Calculated properties

With PBEsol on r2SCAN+rVV10 geometries, we obtain for a (111)-stacked superlattice of perovskite-structured SrZrO<sub>3</sub> and BaZrO<sub>3</sub> (alternating 2 and 2 cation layers, zero stress, space group P-1, pseudocubic axes with a ≤ b ≤ c) (remark: not checked against measurements) a ⟨Z*<sub>aa</sub>⟩ of Sr of 2.50 e, a ⟨Z*<sub>bb</sub>⟩ of Sr of 2.58 e, an average dynamical effective charge of strontium in the c direction of 2.57 e, a ⟨Z*<sub>aa</sub>⟩ of Ba of 2.62 e, a ⟨Z*<sub>bb</sub>⟩ of Ba of 2.71 e and an average dynamical effective charge of barium in the c direction of 2.73 e. With PBEsol on r2SCAN+rVV10 geometries, we obtain for Ba/Zr co-doped SrTiO<sub>3</sub> perovskite (6 Ba replacing Sr and 6 Zr replacing Ti per 8 f.u.) (stress-free SQS, one configuration, sp. gr. Cm, pseudocubic c ≥ b ≥ a) (remark: not checked against measurements) a ⟨Z*<sub>aa</sub>⟩ of Sr of 2.62 e, a ⟨Z*<sub>bb</sub>⟩ of Sr of 2.62 e, an average dynamical effective charge of strontium in the c direction of 2.55 e, a ⟨Z*<sub>aa</sub>⟩ of Ba of 2.74 e, a ⟨Z*<sub>bb</sub>⟩ of Ba of 2.74 e and an average dynamical effective charge of barium in the c direction of 2.74 e.